First-principles data

monoclinic C13H9Cu2IN4 (P2_1/m); r2SCAN+rVV10; mean Bader basin volume (Cu): 15.8 Å³; mean Bader basin volume (C): 9.8 Å³; mean Bader basin volume (N): 12.2 Å³; mean Bader basin volume (H): 5.9 Å³; mean Bader basin volume (I): 46.9 Å³
monoclinic BaMg2F8 (C2/m); r2SCAN; mean Bader basin volume (Ba): 22.0 Å³; mean Bader basin volume (Mg): 4.6 Å³; mean Bader basin volume (F): 12.9 Å³
YFe2Si2B (P4/mmm); r2SCAN; mean Bader basin volume (Y): 14.2 Å³; mean Bader basin volume (Fe): 11.5 Å³; mean Bader basin volume (Si): 17.1 Å³; mean Bader basin volume (B): 9.6 Å³
monoclinic Y2Sc3Ru2 (C2/m); r2SCAN; mean Bader basin volume (Y): 19.0 Å³; mean Bader basin volume (Sc): 15.9 Å³; mean Bader basin volume (Ru): 36.4 Å³